Computed values

With r2SCAN+D3(BJ), we obtain for trigonal Se (ε$_{biax}$ = -3% in the (10-10) plane, all other strains zero) an average nearest-neighbor distance of 2.377 Å, a shortest Se nearest-neighbour distance of 2.376 Å and a maximum distance from Se to its first-shell neighbors of 2.380 Å.
Calculations on Si$_4$S$_7$O (P1) (cell parameters taken from Ge$_4$S$_7$O) with DFT (PBEsol) yield an average nearest-neighbor distance of 2.007 Å.
With r2SCAN meta-GGA, we obtain for Li$_2$Ga$_2$S$_3$Se (C2) (remark: doubtful: two programs disagree under PBEsol) an average nearest-neighbor distance of 2.335 Å, a length of lattice vector b of 5.618 Å, a unit-cell edge length c of 5.685 Å and an average distance between Ga and its 4 nearest neighbours of 2.316 Å.
Calculations on Ir$_2$SnPb$_3$ (Pn-3m) (+4.5% shear deformation between [001] and [110]) with r2SCAN meta-GGA yield an average nearest-neighbor distance of 2.816 Å, a shortest Ir nearest-neighbour distance of 2.809 Å and a maximum distance from Ir to its first-shell neighbors of 2.890 Å.
Calculations on YGaSi$_2$ (P4/mmm) (cell parameters taken from YGaAl$_2$) with r2SCAN meta-GGA yield an average nearest-neighbor distance of 2.981 Å and a mean bond length between the Si site and its 12 nearest neighbours of 2.997 Å.
Calculations on CdZn$_3$Se$_2$Te$_2$ (R3m) (+2.25% strain along the [11-20] axis, no transverse cell relaxation) with HSE06 hybrid DFT yield an average nearest-neighbor distance of 2.575 Å, a shortest Te nearest-neighbour distance of 2.644 Å and a maximum distance from Te to its first-shell neighbors of 2.768 Å.
With r2SCAN meta-GGA, we obtain for Hf$_2$GaN (P6$_3$/mmc) (+1.5% strain along the [1-100] axis, no transverse cell relaxation) an average nearest-neighbor distance of 2.403 Å, a shortest Hf nearest-neighbour distance of 2.244 Å and a maximum distance from Hf to its first-shell neighbors of 2.262 Å.
With r2SCAN meta-GGA, we obtain for TaCu$_2$Al$_3$ (P4/mmm) (cell parameters taken from TaCu$_2$Zn$_3$) an average nearest-neighbor distance of 2.564 Å and an Al-site bond distance averaged over the first neighbor shell of 2.728 Å.